Simulation summary

According to MACE-MPA-0 (machine-learned potential), Ag_Cu in hexagonal BaCuSn (P-6m2, hexagonal) (1 in every 8 substituted) has a ΔE_sub of -0.2 eV. According to HSE, Cr_V in orthorhombic CaV2O5 (Pmmn, orthorhombic) (1 in every 8 substituted) (remark: not the ground state; doubtful: it includes the strain energy of another functional's geometry) has a ΔE_sub of 2.8 eV. At the WC level, Cd_Sn in tetragonal NiCuSn4 (P4/mmm, tetragonal) (1 in every 16 substituted) (remark: doubtful: it includes the strain energy of another functional's geometry) shows a ΔE_sub of -0.1 eV. At the GGA-PBEsol level, Si_Bi in rhombohedral Na2Li2CaBi2 (R-3m, rhombohedral) (1 in every 8 substituted) shows a ΔE_sub of 1.9 eV.